aqueous [Ti(C4H3O5)(OH)(H2O)2], distorted octahedral, singlet, ligand bound by 1 alcohol O and 2 carboxyl O; ligand, in any protonation state: L-malate by ωB97M-V/SMD//B3LYP-D4 with no outer waters → Wiberg bond order from Ti to the ligand's alcohol O 1.01, WBI_min(Ti–O_carboxyl) 0.43, WBI_max for Ti–O(carboxyl) 0.63, Wiberg bond order of the Ti–hydroxide bond 1.10, lowest Ti–OH2 Wiberg bond index 0.30, largest Ti–O(water) Wiberg bond index 0.34